Computed values

Formula & Case & Method & Remark & Activation barrier from the adsorbed reactant [eV] \\
\hline
the reaction Ru(cymene)(tmm)* → Ru(CH2C(CH)CH2)(cymene)* + H* on Ru(0001) precovered with 5.0 O per nm² & 1.59 nm² cell, cymene: p-cymene, tmm: trimethylenemethane & rev-vdW-DF2 & this method missed its lab check on clean surfaces' barriers; the barrier may be too low, as DFT didn't follow the whole path & 0.60 \\